Calculated properties

Within r²SCAN, In$_{4}$RaTe$_{7}$ (space group Pc) is found to have a computed energy gap of 1.45 eV.